DFT results

| compound | symmetry | case | theory | remark | result |
|---|---|---|---|---|---|
| ScTaO4 | #65 | - | HISS | without LO-TO splitting | highest optical phonon frequency at Γ 859 cm^-1 |
| GaAl2P2As | #119 | - | rSCAN | - | V/N 21.3 Å^3/atom |
| ScIrCoIn | #119 | - | hybrid DFT (HSE06) | - | D(E) averaged from about 0.4 eV below to about 0.4 eV above EF 0.256 states/eV per atom |
| Ag2Zr2Zn | #139 | - | PET-MAD-S 1.6 (machine-learned potential) | - | G_Hill 26.13 GPa; modulus of elasticity (Hill average) 71.92 GPa; elastic modulus C11 107.0 GPa; elastic modulus C12 90.87 GPa; elastic modulus C13 85.68 GPa; elastic modulus C33 134.8 GPa |
| RaSnCl5F | #8 | - | DFT (PBEsol) | - | calculated bandgap energy 2.43 eV |
| IrNiCu | P3m1 | - | MACE-MPA-0 (machine-learned potential) | without LO-TO splitting | highest optical phonon frequency at Γ 239 cm^-1 |
| K2Na2Cu4TeSe3 | #8 | - | DFT (PBEsol) | - | calculated bandgap energy 0.00 eV |
| Ta2CuRuNi2Ga2 | #21 | in the unit cell of V2CuRuNi2Ga2 | DFT (PBEsol) | - | frequency of the lowest Γ-point optical mode (negative values denote imaginary frequencies) 62.29 cm^-1 |
| In4P3Bi | P-43m | on the lattice of In4As3Bi | hybrid DFT (HSE06) | - | calculated bandgap energy 0.00 eV |
| Mo4WRu3 | P4/mmm | - | mBEEF | - | V/N 14.8 Å^3/atom |
| AlHf2Ti | #123 | in the unit cell of HgHf2Ti | hybrid DFT (HSE06) | without LO-TO splitting | highest optical phonon frequency at Γ 250 cm^-1 |
| LiPdH | P4/mmm | - | DFT (r2SCAN) | - | V/N 10.1 Å^3/atom |
| CuPN2 | I-42d | +0.8% uniaxial strain along [001] | TM | - | ΔE vs. the undeformed cell 0.333 meV atom⁻¹; uniaxial stress (tension positive) 1.628 GPa |
| Ba3Al3Ge2SbO14 | #150 | - | DFT (r2SCAN) | - | E_f -2.75 eV atom⁻¹ |
| InGa5Sb6 | #146 | - | DFT-LDA | - | E_f -0.13 eV atom⁻¹ |
| FeGeN2 | #194 | - | DFT (r2SCAN) | - | calculated bandgap energy 0.00 eV |